Simulation summary

Calculations on *SiHF₃ → *SiF₃ + *H over Ru(0001) with RPBE//rev-vdW-DF2 (remark: not checked against measurements) yield a ΔE_rxn (species adsorbed separately) of -1.04 eV.
With RPBE//rev-vdW-DF2, we obtain for scission of a ring bond in cyclo[CCCHCHCH]*, yielding CHCHCHCC*, on Mo(111) (remark: not checked against measurements) a ΔE_rxn (species adsorbed separately) of -0.19 eV.